Relaxed structures from a DFT study of an O vacancy near the interface of GeO2 on Ge(001)

They can include metastable forms and reference structures, such as a clean host or a free molecule. Learned potentials proposed many of the starting structures, and made any amorphous part.

A periodic cell (Ge124H6O62, charge -1, net moment 1 μB), relaxed in r2SCAN:
192
Lattice="11.3532 0 0 0 11.3532 0 0.4811 -0.3806 28.5721" pbc="T T T"
O 7.884 2.228 0.003
H 4.311 9.318 0.03
O 4.888 4.982 0.164
O 5.739 0.546 0.609
O 8.703 8.211 0.705
O 3.227 2.758 0.842
H 11.344 5.132 0.965
Ge 7.535 6.895 1.221
Ge 2.083 7.388 1.291
Ge 9.819 9.449 1.311
Ge 7.164 1.341 1.359
Ge 2.057 1.58 1.487
Ge 4.309 4.023 1.501
Ge 3.968 9.076 1.483
Ge 10.35 4.165 1.623
Ge 8.634 11.15 2.645
Ge 5.897 8.147 2.694
Ge 0.245 8.356 2.658
Ge 3.14 11.085 2.701
Ge 2.968 5.575 2.775
Ge 0.333 2.652 2.905
Ge 5.918 2.774 2.864
Ge 8.777 5.546 2.873
Ge 10.123 1.188 4.12
Ge 7.21 9.743 4.099
Ge 4.524 1.208 4.173
Ge 4.478 6.876 4.229
Ge 10.252 6.944 4.206
Ge 1.584 9.826 4.151
Ge 7.355 4.139 4.275
Ge 1.648 4.152 4.287
Ge 8.73 8.387 5.521
Ge 8.757 2.644 5.596
Ge 3.103 2.672 5.592
Ge 3.033 8.366 5.562
Ge 0.163 11.18 5.609
Ge 5.917 11.177 5.622
Ge 0.239 5.545 5.697
Ge 5.881 5.5 5.676
Ge 7.337 1.245 7.04
Ge 1.61 1.284 6.983
Ge 10.144 4.093 7.037
Ge 7.321 6.985 6.994
Ge 4.452 9.779 7.008
Ge 10.113 9.764 7.037
Ge 4.489 4.063 7.079
Ge 1.667 6.961 7.07
Ge 0.226 2.693 8.448
Ge 8.712 5.544 8.41
Ge 5.892 8.378 8.435
Ge 3.028 11.216 8.4
Ge 5.92 2.659 8.47
Ge 3.074 5.521 8.478
Ge 0.202 8.36 8.453
Ge 8.733 11.198 8.481
Ge 4.44 1.263 9.85
Ge 7.317 4.138 9.847
Ge 1.634 9.798 9.838
Ge 10.169 1.277 9.882
Ge 1.631 4.107 9.893
Ge 10.12 6.939 9.865
Ge 4.499 6.953 9.883
Ge 7.285 9.794 9.894
Ge 5.822 -0.146 11.287
Ge 3.063 2.687 11.309
Ge 8.757 2.756 11.252
Ge 0.19 5.534 11.287
Ge 5.898 5.519 11.299
Ge 3.066 8.404 11.264
Ge 8.708 8.362 11.3
Ge 0.243 11.195 11.281
Ge 7.243 1.373 12.578
Ge 1.627 6.987 12.648
Ge 1.664 1.231 12.727
Ge 4.464 4.132 12.742
Ge 7.278 6.945 12.732
Ge 10.167 9.786 12.687
Ge 10.15 4.132 12.752
Ge 4.425 9.807 12.774
Ge 8.663 -0.056 13.892
Ge 0.255 2.66 14.099
Ge 3.007 5.585 14.094
Ge 0.265 8.369 14.139
Ge 5.898 2.71 14.151
Ge 8.726 5.585 14.165
Ge 5.824 8.345 14.157
Ge 3.032 -0.141 14.279
Ge 7.352 9.842 15.324
Ge 10.088 1.232 15.385
Ge 1.664 4.104 15.501
Ge 4.563 1.249 15.648
Ge 7.301 4.166 15.577
Ge 10.214 6.95 15.583
Ge 4.304 7.011 15.635
Ge 1.583 9.767 15.742
Ge 9.204 8.939 16.594
Ge 8.977 2.874 16.8
Ge 10.921 10.768 16.752
Ge 3.38 3.019 16.909
Ge 11.392 5.25 16.905
Ge 5.676 5.457 16.899
Ge 6.061 11.118 16.905
O 10.163 4.052 17.343
Ge 2.972 8.393 17.297
O 4.54 4.23 17.526
H 6.947 0.607 17.82
H 0.627 5.629 18.245
O 6.404 6.429 18.214
O 8.428 8.844 18.203
O 10.812 0.189 18.37
O 8.453 2.178 18.357
O 2.591 2.442 18.394
Ge 4.712 9.738 18.393
O 2.128 7.434 18.615
O 3.949 -0.251 19.248
O 10.701 7.519 19.349
O 6.706 3.912 19.589
O 5.523 8.761 19.645
O 1.13 9.764 19.639
Ge 9.225 8.426 19.698
Ge 8.234 3.061 19.838
Ge 6.381 7.243 19.768
Ge 0.983 8.03 19.815
Ge 11.112 10.82 19.926
Ge 2.629 3.021 20.037
O 9.607 4.067 20.181
O 3.797 4.305 20.253
O 1.09 3.753 20.364
O 7.979 7.5 20.479
O 9.754 9.875 20.543
Ge 5.463 4.447 20.724
Ge 3.99 0.265 20.902
O 11.587 0.732 20.995
O 5.68 6.162 20.977
O 3.01 1.696 21.115
O 8.042 1.987 21.203
O 5.649 0.652 21.319
Ge 10.969 3.952 21.271
O 1.245 7.679 21.506
O 3.449 10.308 21.906
O 10.921 5.509 22
Ge 6.546 1.925 22.104
O 5.708 3.473 22.164
O 5.631 8.497 22.531
O 10.743 2.808 22.561
Ge 11.316 1.16 22.672
Ge 11.729 6.818 22.784
Ge 4.374 9.56 23.186
O 10.151 0.052 23.302
O 10.35 7.669 23.515
O 1.416 1.119 23.638
O 7.651 6.485 23.607
Ge 6.065 7.246 23.707
O 6.911 1.605 23.76
H 3.769 3.435 23.924
O 4.634 6.201 23.889
O 1.613 6.338 23.921
O 2.835 3.645 24.052
O 3.185 8.663 24.091
O 4.998 10.893 24.137
Ge 9.161 6.819 24.532
Ge 3.15 6.96 24.528
O 7.917 10.447 24.558
Ge 6.533 0.159 24.664
Ge 1.894 2.371 24.781
Ge 9.521 -0.241 24.915
O 10.098 5.377 24.899
O 6.001 8.299 25.116
O 11.731 3.032 25.333
O 10.364 9.778 25.642
H 9.485 1.011 25.774
O 2.874 1.585 25.999
O 8.612 7.567 26.022
Ge 10.979 4.434 26.083
O 6.378 0.75 26.3
O 3.11 6.745 26.26
O 1.601 10.385 26.362
Ge 6.978 8.049 26.54
O 0.521 7.803 26.884
Ge 11.537 9.509 26.895
Ge 2.655 0.223 27.071
O 9.721 3.727 27.068
O 0.887 5.142 27.07
Ge 1.762 6.65 27.409
O 6.95 9.575 27.396
O 4.172 10.771 27.408
O 6.184 6.841 27.472
Ge 5.908 10.984 27.558
Ge 6.857 5.127 27.794
Ge 10.033 2.432 28.274
O 1.806 0.683 28.527
O 10.916 9.972 28.465

A periodic cell (Ge124H6O62), relaxed in r2SCAN:
192
Lattice="11.3532 0 0 0 11.3532 0 0.4811 -0.3806 28.5721" pbc="T T T"
O 5.203 4.612 0.072
H 4.25 9.369 0.097
O 5.834 0.399 0.575
O 8.672 8.271 0.704
O 3.177 2.763 0.8
H 11.204 5.298 0.927
Ge 7.421 7.077 1.288
Ge 2.073 7.409 1.288
Ge 9.824 9.483 1.296
Ge 7.152 1.273 1.385
Ge 2.004 1.586 1.436
Ge 4.331 3.947 1.461
Ge 3.92 9.124 1.549
Ge 10.325 4.371 1.765
Ge 3.015 5.595 2.708
Ge 0.211 8.367 2.652
Ge 3.067 11.132 2.728
Ge 8.648 11.156 2.672
Ge 5.863 8.292 2.821
Ge 0.287 2.668 2.866
Ge 5.877 2.725 2.87
Ge 8.627 5.663 2.93
Ge 10.08 1.235 4.135
Ge 4.46 1.219 4.207
Ge 1.636 4.204 4.226
Ge 4.442 6.913 4.243
Ge 10.189 7.017 4.228
Ge 1.523 9.848 4.161
Ge 7.194 9.842 4.185
Ge 7.275 4.142 4.285
Ge 3.043 2.71 5.589
Ge 8.715 2.685 5.61
Ge 2.981 8.393 5.572
Ge 8.684 8.439 5.573
Ge 0.122 11.217 5.619
Ge 5.825 5.522 5.691
Ge 0.205 5.577 5.664
Ge 5.867 11.236 5.679
Ge 1.573 1.311 6.991
Ge 10.122 4.128 7.031
Ge 7.278 7.001 7.009
Ge 4.412 9.794 7.024
Ge 7.291 1.303 7.072
Ge 4.425 4.097 7.089
Ge 1.613 6.992 7.071
Ge 10.073 9.815 7.064
Ge 8.685 5.569 8.414
Ge 5.85 8.393 8.449
Ge 2.992 11.24 8.408
Ge 0.188 2.718 8.453
Ge 5.865 2.705 8.488
Ge 3.018 5.555 8.487
Ge 0.16 8.393 8.464
Ge 8.684 11.237 8.502
Ge 1.599 9.822 9.848
Ge 4.401 1.286 9.859
Ge 10.132 1.306 9.893
Ge 1.588 4.13 9.901
Ge 7.282 4.17 9.856
Ge 4.455 6.973 9.893
Ge 10.084 6.965 9.873
Ge 7.245 9.815 9.902
Ge 0.205 -0.136 11.288
Ge 5.783 -0.127 11.293
Ge 3.024 2.709 11.313
Ge 8.718 2.78 11.26
Ge 5.861 5.543 11.309
Ge 11.505 5.556 11.294
Ge 3.029 8.425 11.274
Ge 8.67 8.383 11.306
Ge 7.212 1.387 12.581
Ge 1.63 1.252 12.73
Ge 4.431 4.145 12.747
Ge 1.598 6.998 12.656
Ge 7.246 6.964 12.739
Ge 10.134 9.8 12.691
Ge 10.115 4.153 12.759
Ge 4.393 9.824 12.78
Ge 8.63 -0.044 13.894
Ge 11.577 2.68 14.103
Ge 2.978 5.594 14.105
Ge 11.586 8.377 14.139
Ge 5.867 2.719 14.152
Ge 8.691 5.599 14.175
Ge 5.797 8.364 14.16
Ge 3 -0.123 14.276
Ge 7.325 9.856 15.33
Ge 10.061 1.24 15.381
Ge 1.635 4.112 15.516
Ge 4.537 1.253 15.647
Ge 7.269 4.168 15.581
Ge 4.291 7.019 15.634
Ge 10.187 6.958 15.588
Ge 1.559 9.777 15.728
Ge 9.179 8.948 16.594
Ge 10.9 10.774 16.739
Ge 8.942 2.868 16.8
Ge 3.361 3.019 16.912
Ge 11.356 5.251 16.917
Ge 5.654 5.46 16.91
Ge 6.031 11.122 16.915
O 10.117 4.059 17.337
Ge 2.955 8.402 17.27
O 4.51 4.239 17.528
H 6.911 0.618 17.828
O 6.401 6.389 18.242
O 8.41 8.845 18.205
H 0.575 5.613 18.266
O 10.821 0.191 18.358
O 8.436 2.148 18.352
O 2.614 2.412 18.404
Ge 4.689 9.724 18.396
O 2.096 7.413 18.549
O 3.932 11.078 19.268
O 10.682 7.507 19.357
O 6.699 3.866 19.608
O 5.481 8.722 19.642
O 1.131 9.737 19.622
Ge 9.213 8.431 19.698
Ge 8.226 3.013 19.845
Ge 6.372 7.225 19.783
Ge 0.979 8.003 19.775
Ge 11.124 10.808 19.905
Ge 2.647 3.002 20.041
O 9.61 4.007 20.176
O 1.104 3.736 20.346
O 3.809 4.29 20.276
O 7.966 7.516 20.489
O 9.758 9.882 20.53
Ge 5.475 4.413 20.751
Ge 3.98 0.237 20.922
O 11.632 0.719 20.964
O 5.717 6.128 21.015
O 3.027 1.688 21.134
O 8.039 1.942 21.216
Ge 10.981 3.911 21.25
O 5.642 0.597 21.354
O 1.308 7.608 21.447
O 3.419 10.289 21.93
O 10.921 5.471 21.975
Ge 6.546 1.876 22.122
O 5.711 3.427 22.19
O 5.603 8.451 22.483
Ge 11.354 1.13 22.641
O 10.792 2.781 22.561
Ge 0.421 6.771 22.719
O 10.182 0.016 23.241
Ge 4.356 9.503 23.174
O 10.403 7.642 23.44
O 7.672 6.447 23.532
O 1.438 1.072 23.635
Ge 6.067 7.179 23.623
O 6.904 1.53 23.78
H 3.814 3.399 23.832
O 4.64 6.135 23.847
O 1.618 6.272 23.896
O 2.888 3.61 24.012
O 3.187 8.591 24.095
O 5.002 10.805 24.158
Ge 9.197 6.795 24.421
Ge 3.161 6.882 24.499
O 7.964 10.352 24.472
Ge 6.565 0.039 24.626
Ge 1.957 2.333 24.74
Ge 9.536 -0.265 24.846
O 10.092 5.329 24.841
O 6.025 8.232 25.043
O 0.462 3.027 25.324
O 10.434 9.809 25.6
H 9.438 0.996 25.684
O 8.726 7.651 25.874
O 2.93 1.547 25.964
Ge 11.017 4.42 25.997
O 3.095 6.635 26.241
O 6.514 0.519 26.309
Ge 7.058 7.88 26.396
O 1.673 10.321 26.365
O 9.707 3.579 26.884
O 6.544 6.312 26.949
O 0.522 7.796 26.857
Ge 11.563 9.509 26.872
Ge 2.695 0.197 27.044
O 0.779 5.147 27.131
Ge 1.74 6.64 27.395
O 4.198 10.75 27.438
O 6.811 9.242 27.482
Ge 5.947 10.789 27.546
O 10.925 9.979 28.438
O 1.789 0.692 28.464
Ge 9.615 2.999 28.496
Ge 5.706 6.059 28.53
O 8.453 1.73 28.556

A periodic cell (Ge124H6O62), relaxed in r2SCAN:
192
Lattice="11.3532 0 0 0 11.3532 0 0.4811 -0.3806 28.5721" pbc="T T T"
O 5.011 4.927 0.18
O 5.751 0.501 0.676
O 8.667 8.443 0.71
O 3.157 2.839 0.779
H 11.07 5.467 1.004
Ge 1.92 1.683 1.341
Ge 7.425 7.326 1.332
Ge 1.972 7.414 1.273
Ge 9.873 9.626 1.309
Ge 7.162 1.378 1.365
Ge 10.105 4.33 1.374
Ge 3.773 9.178 1.423
Ge 4.256 4.04 1.502
Ge 2.977 11.203 2.627
Ge 0.135 2.794 2.671
Ge 2.915 5.64 2.728
Ge 0.173 8.412 2.658
Ge 5.695 8.403 2.727
Ge 8.617 11.253 2.657
Ge 5.855 2.796 2.842
Ge 8.629 5.632 2.774
Ge 4.408 1.262 4.121
Ge 10.072 1.324 4.07
Ge 1.501 4.206 4.144
Ge 10.072 7.059 4.142
Ge 1.501 9.903 4.125
Ge 7.161 9.874 4.106
Ge 7.22 4.247 4.225
Ge 4.398 6.942 4.201
Ge 2.965 2.742 5.505
Ge 8.677 2.762 5.535
Ge 2.955 8.446 5.529
Ge 8.625 8.478 5.528
Ge 11.439 -0.071 5.564
Ge 0.101 5.607 5.582
Ge 5.807 11.267 5.599
Ge 5.782 5.578 5.665
Ge 1.538 1.348 6.953
Ge 7.249 1.346 6.981
Ge 4.361 4.123 7.019
Ge 10.065 4.167 7
Ge 1.547 7.02 6.981
Ge 7.235 7.046 6.984
Ge 4.378 9.835 6.99
Ge 10.028 9.865 7.001
Ge 2.951 -0.08 8.375
Ge 8.636 -0.069 8.439
Ge 5.815 2.73 8.42
Ge 0.144 2.752 8.411
Ge 2.952 5.582 8.42
Ge 8.636 5.603 8.388
Ge 5.809 8.432 8.42
Ge 11.467 8.425 8.4
Ge 4.369 1.314 9.821
Ge 10.088 1.334 9.848
Ge 7.232 4.186 9.813
Ge 4.402 6.995 9.84
Ge 10.05 6.996 9.834
Ge 1.557 9.84 9.805
Ge 1.546 4.157 9.863
Ge 7.212 9.852 9.862
Ge 11.514 -0.116 11.246
Ge 8.673 2.799 11.226
Ge 2.985 8.439 11.24
Ge 5.748 -0.103 11.262
Ge 2.987 2.732 11.278
Ge 5.806 5.558 11.264
Ge 11.466 5.579 11.262
Ge 8.638 8.413 11.271
Ge 7.181 1.397 12.559
Ge 1.564 7.007 12.633
Ge 1.594 1.264 12.695
Ge 4.394 4.157 12.724
Ge 10.078 4.166 12.727
Ge 7.205 6.98 12.694
Ge 4.357 9.836 12.748
Ge 10.104 9.82 12.67
Ge 8.598 -0.031 13.885
Ge 5.831 2.723 14.129
Ge 11.542 2.687 14.078
Ge 2.939 5.596 14.091
Ge 8.649 5.609 14.139
Ge 5.761 8.372 14.134
Ge 11.562 8.393 14.118
Ge 2.963 -0.117 14.252
Ge 7.294 9.857 15.318
Ge 10.038 1.246 15.374
Ge 1.606 4.102 15.509
Ge 10.155 6.965 15.548
Ge 4.504 1.252 15.632
Ge 7.24 4.166 15.555
Ge 4.258 7.019 15.617
Ge 1.541 9.778 15.727
Ge 9.15 8.941 16.579
Ge 10.871 10.767 16.733
Ge 8.92 2.88 16.792
Ge 3.334 3.005 16.924
Ge 11.324 5.265 16.886
Ge 5.621 5.449 16.883
Ge 5.999 11.118 16.911
O 10.072 4.094 17.329
Ge 2.95 8.401 17.287
O 4.483 4.234 17.526
H 6.889 0.63 17.802
H 0.554 5.651 18.224
O 6.382 6.393 18.195
O 8.405 8.81 18.199
O 10.784 0.159 18.361
O 8.43 2.161 18.35
O 2.63 2.348 18.42
Ge 4.713 9.69 18.431
O 2.1 7.423 18.581
O 10.696 7.491 19.363
O 3.964 11.011 19.351
O 6.733 3.888 19.636
Ge 9.208 8.385 19.69
O 5.52 8.698 19.68
O 1.115 9.742 19.669
Ge 6.376 7.172 19.765
Ge 0.98 8.004 19.809
Ge 8.253 3.018 19.852
Ge 11.08 10.787 19.915
Ge 2.662 2.899 20.075
O 9.648 3.993 20.188
O 3.824 4.186 20.297
O 1.126 3.646 20.385
O 7.979 7.428 20.462
O 9.722 9.841 20.533
Ge 5.479 4.393 20.766
Ge 4.04 0.151 21.006
O 11.536 0.714 20.975
O 5.649 6.118 20.979
O 3.038 1.577 21.169
O 8.063 1.933 21.216
Ge 11.007 3.884 21.282
O 5.686 0.557 21.451
O 1.309 7.62 21.485
O 10.974 5.456 21.985
O 3.588 10.166 22.032
Ge 6.593 1.869 22.151
O 5.737 3.41 22.21
O 10.773 2.769 22.596
Ge 11.309 1.108 22.665
Ge 0.475 6.737 22.762
O 5.859 8.454 22.983
O 10.112 0.04 23.302
Ge 4.464 9.466 23.367
O 1.435 0.988 23.59
H 3.93 3.229 23.584
O 10.492 7.605 23.554
O 6.952 1.547 23.817
O 3.027 3.474 23.829
O 7.776 6.424 23.791
O 1.717 6.21 23.878
O 4.721 6.084 23.997
Ge 6.177 7.096 24.065
O 3.283 8.536 24.249
O 5.05 10.78 24.371
Ge 2.071 2.26 24.628
Ge 3.207 6.813 24.589
Ge 9.337 6.762 24.596
Ge 6.606 0.11 24.742
O 7.969 10.37 24.664
Ge 9.571 -0.245 24.948
O 10.197 5.284 24.933
O 0.65 3.054 25.206
O 10.506 9.797 25.599
O 6.082 7.683 25.733
H 9.53 1 25.811
O 3.054 1.455 25.836
Ge 11.079 4.255 26.046
O 8.914 7.581 26.106
O 3.088 6.527 26.314
O 6.522 0.684 26.396
O 1.782 10.23 26.361
O 9.872 3.25 26.786
O 0.533 7.753 26.847
Ge 7.378 7.926 26.871
Ge 11.64 9.479 26.864
Ge 2.769 0.168 26.979
O 0.784 5.064 27.188
Ge 6.651 4.756 27.41
Ge 1.703 6.562 27.424
O 4.268 10.738 27.436
O 7.058 9.479 27.593
Ge 5.999 10.913 27.624
Ge 8.859 3.439 28.249
O 7.227 6.65 28.167
O 1.832 0.746 28.338
O 11.032 10.001 28.424
O 8.488 1.69 28.56
H 4.735 8.867 28.559

A periodic cell (Ge124H6O62), relaxed in r2SCAN:
192
Lattice="11.3532 0 0 0 11.3532 0 0.4811 -0.3806 28.5721" pbc="T T T"
O 5.06 4.819 0.134
H 4.325 9.222 0.062
O 5.816 0.411 0.621
O 3.177 2.828 0.811
O 8.575 8.222 0.777
H 11.054 5.46 0.987
Ge 7.143 1.363 1.346
Ge 1.99 7.414 1.268
Ge 9.752 9.474 1.294
Ge 1.956 1.663 1.393
Ge 4.285 4.027 1.525
Ge 10.111 4.374 1.515
Ge 3.822 9.153 1.487
Ge 7.415 7.137 1.657
Ge 8.606 11.207 2.634
Ge 0.154 2.765 2.712
Ge 2.933 5.636 2.738
Ge 0.167 8.387 2.655
Ge 3.015 11.181 2.684
Ge 5.87 2.769 2.877
Ge 5.705 8.375 2.862
Ge 8.72 5.631 3.049
Ge 10.07 1.273 4.078
Ge 1.503 9.873 4.141
Ge 4.439 1.243 4.177
Ge 1.531 4.196 4.174
Ge 7.176 9.878 4.162
Ge 7.248 4.172 4.32
Ge 4.384 6.909 4.277
Ge 10.196 7.059 4.292
Ge 2.988 2.725 5.54
Ge 8.7 2.691 5.599
Ge 2.947 8.422 5.579
Ge 8.658 8.476 5.579
Ge 0.1 11.257 5.586
Ge 5.796 5.542 5.716
Ge 0.192 5.584 5.684
Ge 5.836 11.258 5.662
Ge 1.551 1.329 6.978
Ge 10.094 4.138 7.034
Ge 7.257 7.028 7.013
Ge 4.39 9.818 7.021
Ge 7.274 1.314 7.059
Ge 4.377 4.101 7.07
Ge 1.596 7.005 7.078
Ge 10.053 9.857 7.052
Ge 2.968 -0.093 8.402
Ge 0.168 2.731 8.449
Ge 8.661 5.584 8.413
Ge 5.828 8.416 8.45
Ge 8.665 -0.092 8.502
Ge 5.836 2.716 8.467
Ge 2.999 5.566 8.49
Ge 11.486 8.414 8.451
Ge 7.255 4.179 9.846
Ge 1.58 9.834 9.841
Ge 4.385 1.299 9.853
Ge 10.116 1.323 9.894
Ge 1.568 4.141 9.901
Ge 4.441 6.985 9.891
Ge 10.066 6.98 9.867
Ge 7.23 9.831 9.9
Ge 5.767 -0.114 11.289
Ge 11.542 -0.125 11.285
Ge 3.01 2.721 11.31
Ge 8.698 2.795 11.256
Ge 5.844 5.551 11.307
Ge 11.487 5.569 11.291
Ge 3.01 8.434 11.269
Ge 8.655 8.394 11.304
Ge 7.199 1.395 12.578
Ge 1.617 1.261 12.727
Ge 4.418 4.151 12.748
Ge 1.585 7.004 12.655
Ge 7.233 6.971 12.736
Ge 10.123 9.808 12.691
Ge 10.098 4.164 12.756
Ge 4.378 9.832 12.775
Ge 8.618 -0.037 13.893
Ge 11.563 2.688 14.1
Ge 2.964 5.597 14.107
Ge 11.578 8.385 14.139
Ge 5.856 2.723 14.151
Ge 8.678 5.606 14.175
Ge 5.783 8.37 14.156
Ge 2.988 -0.116 14.274
Ge 7.317 9.858 15.328
Ge 10.053 1.245 15.378
Ge 1.626 4.111 15.52
Ge 4.531 1.252 15.647
Ge 7.259 4.169 15.581
Ge 4.281 7.021 15.632
Ge 10.18 6.962 15.584
Ge 1.555 9.784 15.731
Ge 9.17 8.946 16.593
Ge 10.888 10.773 16.735
Ge 8.938 2.872 16.802
Ge 3.357 3.014 16.916
Ge 11.348 5.258 16.916
Ge 5.644 5.459 16.907
Ge 6.027 11.12 16.918
O 10.102 4.074 17.337
Ge 2.958 8.41 17.273
O 4.497 4.243 17.531
H 6.912 0.624 17.82
O 6.396 6.391 18.232
O 8.407 8.836 18.206
H 0.568 5.626 18.264
O 10.792 0.184 18.353
O 8.439 2.149 18.354
O 2.634 2.379 18.407
Ge 4.707 9.709 18.411
O 2.094 7.432 18.554
O 3.951 11.06 19.285
O 10.693 7.516 19.357
O 6.709 3.859 19.62
O 1.12 9.761 19.637
Ge 9.211 8.417 19.698
O 5.489 8.706 19.665
Ge 6.373 7.201 19.788
Ge 0.984 8.024 19.785
Ge 8.239 3.009 19.852
Ge 11.094 10.812 19.906
Ge 2.655 2.962 20.049
O 9.619 4.008 20.178
O 1.111 3.703 20.326
O 3.82 4.243 20.296
O 7.974 7.482 20.482
O 9.737 9.872 20.533
Ge 5.482 4.392 20.767
Ge 4.004 0.209 20.941
O 11.559 0.742 20.958
O 5.702 6.111 21.01
O 3.019 1.64 21.142
O 8.061 1.932 21.22
Ge 11 3.918 21.242
O 5.662 0.587 21.374
O 1.336 7.632 21.451
O 10.963 5.495 21.928
O 3.483 10.24 21.944
Ge 6.576 1.859 22.138
O 5.737 3.409 22.208
Ge 11.311 1.142 22.643
O 10.813 2.814 22.572
O 5.705 8.433 22.604
Ge 0.471 6.763 22.718
Ge 4.409 9.476 23.207
O 10.083 0.099 23.256
O 10.467 7.642 23.456
O 1.414 0.999 23.599
O 7.738 6.443 23.637
O 6.937 1.503 23.795
H 3.877 3.256 23.787
Ge 6.133 7.163 23.76
O 4.702 6.115 23.919
O 1.692 6.228 23.853
O 2.961 3.49 23.984
O 3.234 8.564 24.118
O 5.039 10.772 24.205
Ge 9.292 6.795 24.473
Ge 3.197 6.856 24.523
O 7.989 10.326 24.568
Ge 6.596 0.027 24.667
Ge 1.99 2.238 24.705
O 10.204 5.341 24.85
Ge 9.56 -0.253 24.892
O 6.07 8.141 25.229
O 0.522 2.98 25.267
O 10.591 9.839 25.5
H 9.469 0.96 25.795
O 2.949 1.381 25.895
O 8.85 7.683 25.929
Ge 11.043 4.321 26.001
O 6.523 0.535 26.342
O 3.075 6.628 26.259
Ge 7.202 7.89 26.522
O 1.78 10.089 26.524
O 9.744 3.446 26.778
O 11.784 7.689 26.865
Ge 11.558 9.418 26.867
Ge 2.73 0.092 27.046
O 0.821 5.048 27.13
O 6.743 6.311 27.123
Ge 1.703 6.574 27.381
O 4.251 10.698 27.469
O 6.929 9.277 27.562
Ge 5.994 10.793 27.585
Ge 8.96 3.486 28.347
O 1.822 0.688 28.421
O 10.81 9.895 28.383
O 8.381 1.813 28.545
Ge 7.11 5.243 28.484
